{"compound": "amorphous SiO2", "system": "reaction Si-O + H2S → Si-SH + H-O of one molecule with one Si-O bond, at one 1.61 Å bond picked as typical, with the attacked Si bonded to 4 O, and the leaving O to 2 Si at an angle of 158° to the bond", "method": "r2SCAN+rVV10", "remark": "this method missed its lab check on reaction energies; a learned potential made the glass", "Gibbs energy of reaction Δ_rG (25 °C, all partial pressures 1 bar) [eV]": 2.13, "Gibbs energy of reaction Δ_rG (400 °C, all partial pressures 1 bar) [eV]": 2.73, "Gibbs energy of reaction Δ_rG (900 °C, all partial pressures 1 bar) [eV]": 3.49}